Q: What does ωB97X-D3(BJ) give for gaseous MnCl(CO)2⁺ (sextet, cation of: dicarbonylchloromanganese)?
A: The r(Mn-Cl) is 2.135 angstrom, the center-to-ligand Mn-C separation is 2.281 angstrom, the C–Mn–C interatomic angle is 115 ° and the θ(C–Mn–Cl) is 123 °.

Task: estimate the ωB97X-D3(BJ) result for gaseous MnCl(CO)5⁺ (doublet, cation of: pentacarbonylchloromanganese) (remark: a ground state's spin is unsure).
Answer: r(Mn-Cl) 2.215 angstrom, shortest distance from the central manganese atom to a ligand carbon atom 1.964 angstrom, longest Mn–C distance from the central atom to a ligand 1.982 angstrom, min ∠C-Mn-C 86 °, largest carbon–manganese–carbon bond angle 174 ° and θ_min(C–Mn–Cl) 87 °

Task: estimate the ωB97X-D3(BJ) result for gaseous MnCl(CO)4⁻ (doublet, anion of: tetracarbonylchloromanganese).
Answer: r(Mn-Cl) 2.351 angstrom, shortest distance from the central manganese atom to a ligand carbon atom 1.791 angstrom, longest Mn–C distance from the central atom to a ligand 1.845 angstrom, min ∠C-Mn-C 91 °, largest carbon–manganese–carbon bond angle 175 ° and θ_min(C–Mn–Cl) 88 °